SiHCl2 adsorbed on Co/Si-terminated CoSi(100) precovered with 2.6 acac per nm², 1.56 nm² cell, acac: acetylacetonate by rev-vdW-DF2 → shortest Si–Co bond length between adsorbate and surface 2.23 Å, longest chlorine-silicon bond length in the adsorbate 2.15 Å, intramolecular Si–H bond length of the adsorbed species 1.49 Å
SiH3 adsorbed on Si-terminated CoSi2(111) precovered with 2.7 Me-amd per nm², 1.49 nm² cell, Me-amd: N,N'-dimethylacetamidinate by rev-vdW-DF2 (remark: the layer has a lower arrangement that the search missed) → shortest Si–Co bond length between adsorbate and surface 2.31 Å, shortest bond from adsorbate Si to surface Si 2.87 Å, longest silicon-hydrogen bond length in the adsorbate 1.52 Å